Computed values

Task: estimate the PBEsol result for MgHgTe2 [Pmn21] (remark: doubtful).
Answer: static dielectric constant 15

Q: What does PBEsol give for CdRb3KP2 [No. 160] (remark: doubtful)?
A: The static dielectric constant is 9.